Calculated properties

fluorinated monoclinic ZrO2(-111), with 18.0 F per nm², etch step HBr(g) → Br (on 1 Zr) + H (on 1 O) (HBr splitting its H-Br bond, starting over Zr and O), simulation cell of 1.33 nm² | rev-vdW-DF2//r²SCAN+rVV10 (remark: not checked against measurements; a lower path may exist; a surface atom is also pulled from its site; the surface is metastable, as it has a lower form) | energy barrier from the adsorbed reactants to the transition state 1.45 eV | transition-state energy minus the sum of the isolated reactant energies 1.17 eV | activation energy of the reverse reaction 0.35 eV | overall activation energy (maximum energy increase from any state to any subsequent state) 1.45 eV
F⁻ formation from gaseous SiF₂(NiPr₂) by electron-induced ion-pair dissociation, leaving SiF(NiPr₂)⁺ | PBE0-D3(BJ)//ωB97X-D3(BJ) (remark: not checked against measurements) | thermodynamic energy threshold E_thr at 0 K 9.45 eV
Si (silicon), (Zn(Si) + B(Si)) complex, spin magnetic moments of 0 and 1 μB in charge states -1 and -2, respectively | HSE (remark: the pair isn't bound at some charges; such values missed their lab check) | E(q = -1, Req of q = -2) − E(q = -1, Req of q = -1) 0.26 eV | HR factor, q = -1, starting at the q = -2 geometry 19 | effective mode energy in charge state -1, one-dimensional -1/-2 configuration coordinate 14 meV | E(q = -2, Req of q = -1) − E(q = -2, Req of q = -2) 0.27 eV | HR factor, q = -2, starting at the q = -1 geometry 16 | effective mode energy in charge state -2, one-dimensional -1/-2 configuration coordinate 17 meV
fluorinated monoclinic HfO2(-111), with 18.3 F per nm², ligand transfer F* + SiCl3(CH3) → Cl* + SiFCl2(CH3), which hands Cl to a top Hf atom (originally bonded to 5 F and 3 O), 1.31 nm² cell | ωB97M-V//r²SCAN+rVV10 (remark: r2SCAN+rVV10 missed its lab check on barriers; the product has a lower form; the starting site has a lower form; the surface is metastable, as it has a lower form) | overall activation barrier including product desorption (maximum energy increase from any state to a subsequent one) 1.26 eV